Calculated properties

Formula	Symmetry	Theory	ΔHf [eV atom⁻¹]
Ta₂MoCu₆Al₃	Cmmm	vdW-DF3-opt1	-0.10